We ran r²SCAN+rVV10//rev-vdW-DF2 on O_ad on Cp/Ir(111) with a Cp surface density of 1.9 nm⁻² (lateral cell area: 1.61 nm²) (remark: the same calculation in rev-vdW-DF2 missed its lab check on clean surfaces; the layer has a lower arrangement that the search missed) and found that its formation energy referenced to gas-phase H2O and H2 is 0.41 eV.

When SiHI2 adsorbed on Si-terminated Mo3Si(110) precovered with 8.9 Cl per nm² (1.35 nm² cell) is calculated with rev-vdW-DF2 (remark: this method missed its lab check on clean surfaces; the surface itself rearranges), the formation energy referenced to gas-phase HI, SiH4 and H2 is -0.69 eV.

We ran HSE on O_i near the o-Hf0.5Zr0.5O2(100)/a-SiO2 interface (0.8 Å into the amorphous SiO2 from interface 2, bonded to 1 O + 1 Si at charge +2, bonded to 1 Hf + 2 Si at charge -2, Fermi level at the VBM of orthorhombic Hf0.5Zr0.5O2, against O2 molecules) (remark: one site in one model; not checked against measurements) and found that its ΔEf, charge state +1 is -0.93 eV, its ΔEf, charge state 0 is 0.55 eV and its ΔEf, charge state -1 is 3.91 eV.

When H interstitial adjacent to the As-terminated GaAs(001)/Al2O3 interface (8.8 Å into the GaAs from interface 1, the upper As-terminated (001) face of GaAs against Al2O3, bonded to 1 As + 1 Ga at charge +1, bonded to 1 Ga at charge -1, Fermi level at the VBM of GaAs, against H2 molecules) is calculated with HSE (remark: one site in one model; not checked against measurements), the ΔEf, charge state +1 is 0.78 eV, the ΔEf, charge state 0 is 2.02 eV and the ΔEf, charge state -1 is 2.36 eV.

When CH2OH on Ru(0001) precovered with C10H14 (p-cymene) at 0.6 per nm² (1.59 nm² cell, cymene: p-cymene) is calculated with RPBE//rev-vdW-DF2 (remark: the same calculation in rev-vdW-DF2 missed its lab check on clean surfaces), the formation energy referenced to gas-phase CH4, H2O and H2 is 1.79 eV.

When O adatom on the Rh(211) surface with an initial C areal density of 7.5 nm⁻² (lateral cell area: 1.07 nm²) is calculated with rev-vdW-DF2 (remark: this method missed its lab check on clean surfaces; the surface itself rearranges; the search may have missed a lower arrangement of the layer; may include a further rebuilding of the surface), the formation energy referenced to gas-phase H2O and H2 is 0.48 eV and the adsorption energy penalty vs. the clean surface (positive = weaker binding) is 0.39 eV.

We ran HSE on O-site Cl in amorphous Ga-Zn mixed oxide ([Ga]:[Zn] = 2:1) (relative to half a molecule each of Cl2 and O2, electron chemical potential at the CBM, O site with original nearest neighbours Ga at 1.83, 1.84 Å and Zn at 2.02 Å) (remark: a learned potential made the glass; not checked against measurements; one site in one model; includes a lasting rearrangement of the glass) and found that its ΔEf (charge +1) is 2.20 eV and its ΔEf (charge -1) is 2.51 eV.

We ran r²SCAN on interstitial C near the interface of nitrided SiO2 on the polar faces of 4H-SiC (5.6 Å into the amorphous SiO2 from interface 1, the Si face, (0001), of 4H-SiC against nitrided SiO2, bonded to 1 O + 1 Si at charge +2, bonded to 1 O + 2 Si at charge -1, Fermi level at the VBM of 4H-SiC, against graphite) (remark: one site in one model; includes a wider rearrangement of the stack; not checked against measurements) and found that its ΔEf, charge state +1 is 4.55 eV, its ΔEf, charge state 0 is 4.38 eV and its ΔEf, charge state -1 is 7.05 eV.